Computed values

Compound  Symmetry  Case  Functional  Remark  Result  experiment
hexagonal diamond Si  #194  -  HSE06  -  electronic permittivity 11.2; refractive index 3.34; birefringence 0.122; reflectance below the gap 0.291; electronic polarisability 3.72 Å³ per formula unit  Si (Fd-3m): refractive index = 3.4 (infrared); Si (cubic, Fd-3m): electronic permittivity = 11.7
tetragonal As1 Cu1 Ga2 S2  #119  at 300 K  r2SCAN  -  frequency below which heat is carried (50%) 40 cm-1; frequency below which heat is carried (90%) 98 cm-1  -
rhombohedral ordered Sr0.5Ca0.5Y2S4  #160  at 300 K  r²SCAN+rVV10  -  cubic forces at classical thermal displacements percent of harmonic 19; four phonon percent of heat carrying phonons scattering 6; tunnelling percent of conductivity 5  -
monoclinic In1 S1 Te1  #14  -  r²SCAN with spin–orbit coupling  The undoped crystal's own electrons and holes change the coefficient by 10 μV/K or more up to 10¹⁹ per cm³ at 300 K, up to 10²⁰ at 600 K and up to 10²⁰ at 900 K, and the second set's often at heavier doping and lower temperature too. Those values hang on the gap, and on giving electrons and holes the same relaxation time. r2SCAN usually makes a gap too narrow. HSE06 gives these bands a gap of 0.46 eV  undoped carriers of each sign (300 K) 2.5e+18 per cm³; undoped carriers of each sign (600 K) 2.2e+19 per cm³; undoped carriers of each sign (900 K) 5.7e+19 per cm³  -